First-principles data

crystal; symmetry; theory; electronic DOS in a window of about ±0.4 eV centered on the Fermi energy [states/eV per atom]
WTi7Si5Ge3; Pm; DFT (LDA); 0.634